1. KHg2 (space group No. 74): DFT (PBE) ΔE_f -0.28 eV per atom; vs experiment: formation enthalpy -18.5 kcal/mol (orthorhombic, 298 K)
2. In3P2Sb (space group No. 156): DFT (PBE) ΔE_f -0.14 eV per atom